Task: estimate the r2SCAN+rVV10 result for KTl₂GaI₄ (#10).
Answer: closest Ga–I contact distance 3.34 angstrom, closest K–I contact distance 3.42 angstrom and closest Tl–I contact distance 3.45 angstrom

Q: What does r²SCAN give for RuAl₆ (#63)?
A: The imaginary dielectric function ε2 (interband only) at 3 eV is 27 and the imaginary dielectric function ε2 (interband only) at 5 eV is 9.1.

Q: What does r²SCAN give for Y₃Au₂Ga (#123)?
A: The elastic constant C11 is 124 GPa, the elastic constant C12 is 62.8 GPa, the elastic constant C13 is 65.7 GPa, the elastic constant C33 is 126 GPa, the elastic constant C44 is 40.2 GPa and the elastic constant C66 is 43.0 GPa.

Task: estimate the r2SCAN+SOC result for Ag₂BeSnSe₄ (#121).
Answer: VB spin splitting 13 meV, valence-band spin-splitting coefficient α 1.0 eV Å, spin-orbit-induced spin splitting in the conduction band 14 meV and k-linear conduction-band spin-splitting coefficient 1.1 eV Å

Task: estimate the r2SCAN+rVV10 result for Y₆Ge₃TeS₂ (#12).
Answer: resistivity × MFP, worst axis 74.9 ×10⁻¹⁶ Ω m²

Task: estimate the r2SCAN shifted to the HSE06 gap result for double perovskite Sr₂ScTaO₆ (#14).
Answer: E_onset (direct absorption, α = 1/μm) 5.30 eV, theoretical absorption threshold measured from the band-gap energy 0.19 eV, E_onset (direct absorption, α = 10/μm) 5.58 eV, direct contribution to the absorption coefficient at 589 nm 0.00 per μm and maximum theoretical PV efficiency for a 0.5-micrometer-thick absorber (direct absorption only) 0.0 %

Task: estimate the r²SCAN result for MgNb₂Ir₃ (#123).
Answer: imaginary dielectric function ε2 (interband only) at 3 eV 21 and imaginary dielectric function ε2 (interband only) at 5 eV 13

Task: estimate the r2SCAN+U shifted to the HSE06 gap result for Ca₂MnPtO₆ (#12).
Answer: theoretical absorption threshold measured from the band-gap energy 0.33 eV, E_onset (direct absorption, α = 10/μm) 2.12 eV, direct contribution to the absorption coefficient at 589 nm 9.2 per μm and maximum theoretical PV efficiency for a 0.5-micrometer-thick absorber (direct absorption only) 21.4 %

Q: What does r2SCAN+U give for Cs4Ni3F10 (Cmce)?
A: The electron effective mass along a is 8.2 m₀.

Task: estimate the r2SCAN+rVV10 result for Ba3Ta2Se9 (P21/c).
Answer: formation enthalpy -1.51 eV per atom

Task: estimate the r²SCAN result for Ba₂Pd(AsO₄)₂ (#12).
Answer: elastic constant C44 11.6 GPa, elastic constant C55 21.7 GPa, elastic constant C66 17.6 GPa, elastic constant C15 2.1 GPa, elastic constant C25 5.6 GPa and elastic constant C35 -4.7 GPa

Task: estimate the r²SCAN result for EuRhIn (#62).
Answer: formation enthalpy -0.65 eV per atom

Q: What does r²SCAN give for La12Ru6Sn (Im-3)?
A: The ⟨V_Bader⟩(La) is 27.6 Å3, the ⟨V_Bader⟩(Ru) is 26.4 Å3 and the ⟨V_Bader⟩(Sn) is 49.9 Å3.

Task: estimate the r2SCAN+rVV10 result for TaWS₄ (#38).
Answer: closest W–S contact distance 2.41 angstrom and closest Ta–S contact distance 2.44 angstrom

Task: estimate the r²SCAN result for Sc6NiSe2 (P-62m).
Answer: volume dependence of the magnetic moment, ∂ln m/∂ln V 0.96 and bulk modulus 81.7 GPa

Task: estimate the r²SCAN result for La₂Mg₃Cu₂Al (#8).
Answer: intraband plasma frequency 3.06 eV, Fermi-surface rms average of vF 3.49 ×10⁵ m/s, figure of merit ρ0λ 19.8 ×10⁻¹⁶ Ω m², minimum unscreened plasma frequency 2.70 eV, ωp,max 3.53 eV and resistivity scaling figure of merit ρλ for the best axis 15.4 ×10⁻¹⁶ Ω m²